{"compound": "orthorhombic GeMoO5", "space_group": "Pmn21", "method": "PBE", "density of states within about 0.4 eV of the Fermi energy [states/eV per atom]": 0.152}
{"compound": "SmCoCu4Cd", "space_group": "R-3m", "method": "PBE", "E_form [eV atom⁻¹]": -0.1}